DFT results

r2SCAN meta-GGA gives CdMg2O4Zn (P3m1) (+2.4% biaxial strain in the (0001) plane) a harmonic average of the effective mass of holes over crystal directions of 1.107 m0, an energy relative to the unstrained structure of 6.921 meV per atom and a mean biaxial stress (tension positive) of 3.364 GPa.
HSE06 hybrid DFT gives WV2CN2 (I4/mmm) a calculated band-gap energy of 0.00 eV.
GGA-PBEsol predicts that Al4AuCo2 (Imm2) has a θ_D from elastic constants of 356.6 K.
mBEEF gives CoCuLa2Mg (P4/mmm) (on the lattice of MgLa2CoAg) a total magnetic moment per atom of 0.00 μB/atom.
r2SCAN meta-GGA gives Mo3Nb2Ta4 (P-3m1) a DOS near E_F (about ±0.2 eV) of 0.882 states/eV per atom.
GGA-PBEsol gives NiTi3 (I4/mmm) a calculated density of 5.748 g/cc, an avg. NN distance r_NN of 2.655 angstrom, a lattice parameter a of 3.755 angstrom, a c-axis length of 16.58 angstrom and an average distance from the Ti site to its 12 nearest neighbors of 2.749 angstrom.
SevenNet-l3i5 (machine-learned potential) predicts that FLaTe (P4/nmm) has a polycrystalline shear modulus in the Voigt-Reuss-Hill approximation of 26.37 GPa, a modulus of elasticity (Hill average) of 69.85 GPa, an elastic modulus C11 of 105.2 GPa, an elastic modulus C12 of 64.43 GPa, an elastic modulus C13 of 49.65 GPa and an elastic modulus C33 of 75.62 GPa.
r2SCAN meta-GGA predicts that Al4As3N (Pmm2) has a calculated density of 3.789 g/cc, an avg. NN distance r_NN of 2.185 angstrom, a lattice parameter a of 3.777 angstrom, a lattice parameter b of 7.675 angstrom and a c-axis length of 5.241 angstrom.
SCAN predicts that Cl3KZr (P63/mmc) (on the lattice of KTiCl3) (remark: doubtful) has a DOS near E_F (about ±0.2 eV) of 0.434 states/eV per atom.
LDA (VWN) gives cubic perovskite O3PbV (on the lattice of BaVO3) a DOS near E_F (about ±0.2 eV) of 0.399 states/eV per atom, a spin polarization ratio near the Fermi energy of 15.52 % and a maximum local spin moment of 0.296 Bohr magnetons.
GGA-PBEsol predicts that FeCoNi5 (R3m) has an average volume per atom of 10.5 A^3/atom.
PET-OMAD-S (machine-learned potential) predicts that Ga2N5ScY2 (Imm2) has an average volume per atom of 14.4 A^3/atom.
GGA-PBEsol gives Ag2ZnAsSeS3 (Cc) an average volume per atom of 22.4 A^3/atom.
PET-OMat-S+D3(BJ) (machine-learned potential) gives COTe (R3m) (remark: without LO-TO splitting) a highest-frequency Γ mode without LO–TO splitting of 1952 cm⁻¹.
r2SCAN meta-GGA gives Os2Rh5Cu (I4/mmm) (on the lattice of Fe2Rh5Cu) a calculated band-gap energy of 0.00 eV.
PET-OMat-S (machine-learned potential) gives palladium monotelluride (PdTe) (Fm-3m) (+1.5% biaxial strain in the (001) plane) a lowest zone-centre optic mode frequency (negative when imaginary) of 108.1 cm⁻¹.